First-principles data

At the r²SCAN+U level, Fe2(SeO3)3 (space group P63/m) shows a G of 18.5 GPa, an elastic modulus (E) of 46.3 GPa, a Poisson's ratio ν of 0.25, a mass per unit volume of 4.06 g/cc, a bulk modulus of 29.1 GPa and an elastic anisotropy index Aᵁ of 1.6.
At the DFT-HSE06 level, Ga5 Ho3 O12 (space group Ia-3d) (remark: 4f levels left out) shows a computed minimum direct band gap of 5.31 eV.
At the DFT-r2SCAN level, Al1 Mg4 Sr2 Zn3 (space group P-4m2) shows a worst-axis resistivity scaling figure of merit ρ_0 × λ of 19.6 ×10⁻¹⁶ Ω m².
At the DFT-HSE06 level, MnSc2SnO6 (space group R3) shows a computed bandgap energy of 3.62 eV.
According to DFT-r2SCAN, Au3 Ge2 La1 (space group C2/m) has an average Bader volume of La of 22.2 Å^3, an average Bader volume of Au of 22.4 Å^3 and an average Bader volume of Ge of 17.7 Å^3.
At the r²SCAN+U level, K2ScV3F12 (space group R-3m) shows a NN Sc–F separation of 2.00 angstrom, a NN V–F separation of 2.00 angstrom and a NN K–F separation of 2.91 angstrom.
At the DFT-r2SCAN level, La2 Mg1 Ni2 (space group Cmmm) shows a spectral width of the hyperbolic regime of 0.00 eV and a mean imaginary dielectric constant ε₂ due to interband transitions at wavelengths of 800 to 2500 nm of 37.
At the DFT-r2SCAN level, Ba3 Pd4 Zn2 (space group C2/m) shows a V/N of 25.9 A^3/atom.
According to DFT-HSE06, Sr3Ir2Ge3 (space group Cmcm) has a computed bandgap energy of 0.00 eV.
According to r²SCAN+rVV10, As1 Ge1 Te2 Th4 (space group P2/m) has a Th 6d contribution to N(E_F) in states per eV per Th atom of 0.80, a Th 5f contribution to N(E_F) in states per eV per Th atom of 0.44, a Ge 4s contribution to N(E_F) in states per eV per Ge atom of 0.003, a Ge 4p contribution to N(E_F) in states per eV per Ge atom of 0.081, an As 4s contribution to N(E_F) in states per eV per As atom of 0.002 and an As 4p contribution to N(E_F) in states per eV per As atom of 0.056.
At the DFT-r2SCAN level, Ga9 Pt2 Yb3 (space group Immm) shows a L* value of 81, a CIELAB a* of -1, a CIELAB yellow-blue coordinate b* of 2 and a chroma in the CIE L*a*b* colour space of 2.
At the r²SCAN+U level, MgV4O10·4H2O (space group P-1) shows an elastic stiffness constant C45 of -1.9 GPa, an elastic stiffness constant C46 of -0.6 GPa and an elastic stiffness constant C56 of 7.3 GPa.